LaScPd2Ga2, (10-10) film, about 12 Å thick, with Zn for the outermost Ga | DFT (PBEsol) | DOS within ~0.2 eV of EF: 0.680 states/eV per atom
Pd2AuAg2In2 in C2/m | vdW-DF3-opt1 | DOS within ~0.4 eV of EF: 0.327 states/eV per atom
Ga₆As₅Sb in Pmm2, #25 | PBEsol+D3(BJ) | calculated E_gap (HOMO-LUMO): 0.000 eV
silver sulfide (AgS₂) in P2/c, #13, neutral S vacancy defect (site 2 of 2), 24-atom cell, S-rich | HSE06 hybrid DFT (remark: doubtful: it includes the strain energy of another functional's geometry) | E_f: 1.1 eV